At the r2SCAN ΔSCF on r2SCAN+rVV10 geometries level, an Al atom (in AlClHO; bonded to O and Cl, and to 2 O of the surface) of the adsorbed product of the step O-AlMeCl* + H2O → O-AlCl(OH)* + CH4 (earlier: AlMe2Cl monomer binds at O-H and loses Me as CH4) on hydroxylated hexagonal La2O3(0001) (10.0 OH/nm²) (areal coverage of 0.83 per square nanometer) (remark: not checked against measurements; one of several forms of this termination; the surface is metastable, as it has a lower form; the product may have lower forms) shows an initial-state part of the Al 2p3/2 shift (relative to Al bonded to 2 C and Cl in gaseous AlMe2Cl) of -1.95 eV.